Simulation summary

Compound; Symmetry; Functional; Energy of formation [eV per atom]
BaSrHfSnO6; F-43m; r2SCAN+rVV10; -3.15
rhombohedral Li3SmCl6; R3; r2SCAN+rVV10; -2.33